Calculations on Cu$_{5}$AgAu$_{4}$ in P4/mmm with r2SCAN yield a unscreened plasma energy of free electrons of 8.40 eV, a least unscreened plasma energy over polarisations of 7.93 eV, a plasmonic quality −ε1/ε2 at 633 nm of 1.5, a sunlight absorbed by an opaque piece of 20 %, a daylight through a 10 nm film of 43 % and a width of hyperbolic range of 0.00 eV.

Calculations on Y$_{5}$GaS$_{5}$ in C2/m with r2SCAN yield a bulk modulus of 68 GPa.

Calculations on HfNb2Se6 in C2/m with r2SCAN+rVV10 yield a states at the Fermi level of 0.30 per eV per atom.

Calculations on AgC$_{4}$N$_{3}$ in Ima2 with r2SCAN+rVV10 shifted to the HSE06 gap yield a refractive index at 589 nm (along a) of 2.09, a refractive index at 589 nm (along b) of 1.70 and a refractive index at 589 nm (along c) of 1.98.